Simulation summary

According to r2SCAN ΔSCF on r2SCAN+rVV10 geometries, a Cl atom (in Cl4Si2; bonded to Si; one of 4 alike) of the adsorbed product of the step N-Si(SiCl3)Cl2* + H → N-Si(SiCl3)Cl* + HCl (earlier: Si2Cl6 binds at N-H and loses Cl as HCl; SiCl3 = trichlorosilyl) on β-Si$_3$N$_4$(0001) slab terminated by 6.0 NH$_2$ and 6.0 NH per square nanometer of surface (adsorption density 0.67 nm⁻²) (remark: its lab check passed, but had no case like this; the product may have lower forms) has a core-level Cl 2p3/2 binding energy (from the vacuum level of the adsorbate-free surface, calibrated to one measured line) of 204.53 eV.